crystal & symmetry & case & method & remark & result \\
\hline
aniline adsorbed on α-cristobalite SiO2(101) with 4.9 Si-CH3 per nm² & - & undissociated, 0.61 molecules/nm² & rev-vdW-DF2//r²SCAN+rVV10 & not checked against measurements & ΔE_ads (negative means binding) -0.47 eV \\
amorphous InGaZnO4 of low density (5.24 g/cm³) & - & Ga atom (bonded to 4 O at 1.81 to 1.88 Å), defect-free, quenched sample 2 & r2SCAN meta-GGA & such values missed their lab check; a learned potential made the glass & gallium-71 quadrupolar coupling C_Q 13.5 MHz; asymmetry ηQ of the quadrupole coupling tensor 0.55 \\
Si–N bond cleavage by aqueous OH⁻ in the silicon nitride cluster model Si(NH2)2F-NHSiH3 & - & no further explicit waters, etchant at 1 mol/L, associative path & B3LYP-D4/C-PCM & this method missed its lab check; with so few waters the separated reactants lie too high, so the etchant seems too reactive; ωB97M-V's Si-N barriers are far below those from measured etch rates & ΔG at 25 °C from the lower to the upper of the two points defining the ωB97M-V barrier 69.8 kJ/mol \\
bare W(110) & - & reaction HfCp(NMe2)3 → C11H22HfN3* + H* (by C-H scission; HfCp(NMe2)3 = (cyclopentadienyl)tris(dimethylamido)hafnium) at a full inhibitor layer of butyl(dimethylamino)dimethylsilane (bound by SiMe2(nBu)(NMe2) → SiC8H20N* + ½ H2; 2.0 per nm²), 1.48 nm² cell & optB88-vdW//r²SCAN+rVV10 & not checked against measurements & ETS − E(separated reactants) 0.54 eV; transition-state energy relative to the adsorbed state 1.76 eV; transition-state destabilization by the inhibitor (positive if raised), inhibited minus uninhibited surface at their respective best sites 3.06 eV \\
N dangling bond bonded to two Si and one Ga, close to the interface of Si3N4 on polar Al0.25Ga0.75N faces & - & 1.1 Å into the amorphous Si3N4 from interface 1, the metal face, (0001), of Al0.25Ga0.75N against Si3N4 & TASK & one site in one model; shallow levels aren't counted & equilibrium trap charge state with the Fermi level at Ev of Al0.25Ga0.75N 1 e; q(EF = E_CBM), Al0.25Ga0.75N -1 e \\
thermal ALD of Rh on Rh(111) from Rh(acac)(CO)2, then N2O & - & doses: 10 Pa for 2 s then 100 Pa for 10 s, with 5 s purges, acac: acetylacetonate & a mean-field microkinetic model on RPBE//rev-vdW-DF2 (worse than guessing on published processes) & this model missed its lab check; the model has no sink for the precursor's carbon, so any that stays limits growth; no growth of Rh, with solid C favoured; that may be false, as this functional puts deposition too far uphill; not yet steady & net growth per cycle of rhodium at a deposition temperature of 100 °C 0.00 atoms/nm² \\
amorphous In-Ga-Zn oxide (In:Ga:Zn = 4:2:3) & - & O atom (bonded to 2 In and 1 Ga; 2.70 Å from the defect) at an O vacancy (charge 0; the missing O was bonded to 2 In and 1 Ga; nearest metals Ga at 1.6 Å, In at 1.8 Å, In at 1.9 Å, In at 3.1 Å and Ga at 3.3 Å) & r2SCAN meta-GGA & such values missed their lab check; a learned potential made the glass & C_Q(¹⁷O) 4.33 MHz; asymmetry ηQ of the quadrupole coupling tensor 0.43 \\
vapor-phase elimination of atomic I from CoI(CO) to give Co(CO) & - & - & r²SCAN-D4//ωB97X-D3(BJ) & not checked against measurements & bond cleavage energy at 0 K 3.47 eV \\
first transition state in the aqueous cleavage of the Si-N bond of SiH2(NH2)-NHSiH3 (a cluster model of hydrogen-rich nitride or polysilazane) by HF & - & 3 further explicit waters, etchant at 1 mol/L, associative path; at this point: Si-F forms & ωB97M-V/SMD//B3LYP-D4 & - & Si-N Wiberg bond order (bond to the leaving group) 0.89; IAO atomic charge at the Si centre 1.26 e; net atomic charge of the leaving N from IAO population analysis -1.17 e; Wiberg bond index of the forming Si–F bond 0.06 \\
CoSi2 & Fm-3m & Hf atom occupying a Si lattice site (HfSi) & PBEsol + defect scattering theory & not checked against measurements & residual resistivity per atomic percent in the dilute limit 13.4 μΩ cm per at.% \\
amorphous Ga2O3 & - & Ga atom (bonded to 4 O; 3.95 Å from the defect) at an O vacancy (charge 0; the missing O was bonded to 3 Ga; nearest metals Ga at 1.3 Å, Ga at 1.7 Å, Ga at 2.4 Å, Ga at 3.3 Å and Ga at 3.7 Å) & HSE06 on r²SCAN geometries & such values missed their lab check; a learned potential made the glass & gallium-71 quadrupolar coupling C_Q 9.6 MHz \\
gas-phase dissociative ionization e⁻ + SnH(vinyl) → Sn(vinyl) + H⁺ + 2 e⁻ & - & - & B2GP-PLYP-D3(BJ)//ωB97X-D3(BJ) & not checked against measurements & reaction threshold energy from thermochemistry at 0 K 16.10 eV \\
Br-terminated Si(001)-(2×1) & - & reaction H(g) + Br* → HBr(g) (abstraction by a radical) at a surface Si atom, 2.36 nm² surface cell & r²SCAN+rVV10 & - & transition-state interatomic distance of the H–Br bond made in the reaction 1.88 Å; TS bond length of the Si–Br bond that is cleaved 2.33 Å; lower bound on ν_imag at the transition state 396 1/cm \\
gaseous WCl2 & - & name: tungsten dichloride & r²SCAN-D4//ωB97X-D3(BJ) & not checked against measurements; a ground state's spin is unsure & ionisation energy (vertical) 8.16 eV; adiabatic ionization energy (AIE) 7.92 eV; EA_v 1.47 eV; electron affinity E(optimized neutral) − E(optimized anion) 1.65 eV; negative-ion vertical detachment energy 1.70 eV \\
amorphous Al2O3 with 7.2×10¹⁴ OH/cm² & - & reaction Mo(CO)6 → Mo(CO)5* + CO at a full inhibitor layer of aniline (bound by aniline + OH* → C6H6N* + H2O; 4.5 per nm²), less one molecule per cell,, 1.11 nm² slab cell, gas phase at 10 Pa & transition-state theory on r²SCAN+rVV10 & not checked against measurements; no saddle was found; one patch of a glass that a learned potential made; the products lie above the transition state; the slab has a lower form; with estimated vibrations & log10 of the site-normalized net reaction rate in s⁻¹ at 150 °C, with competing channels neglected -23.1; log10 of the site-normalized net reaction rate in s⁻¹ at 250 °C, with competing channels neglected -18.7; log10 of the site-normalized net reaction rate in s⁻¹ at 350 °C, with competing channels neglected -15.6 \\
borophosphosilicate glass with a 3:2:14 molar ratio of boron to phosphorus to silicon (model composition Si28B6P4O75) & - & one He atom, at one cell's bottleneck, in a ring of 5 Si, 3 B, 1 P and 9 O atoms, centred 1.91 Å from the nearest atom of the undisturbed glass, closest contact He to B 2.22 Å & r²SCAN+rVV10 & not checked against measurements; the glass is a bond-switching model & permeation activation energy EP (maximum along the most favorable pathway through the glass, measured from the free gas) 0.33 eV; overall diffusion barrier along the optimal minimum-energy path (MEP) through the glass, referenced to the lowest-energy site 0.38 eV; zero-point energy (ZPE) correction to the energy barrier for permeation 0.05 eV \\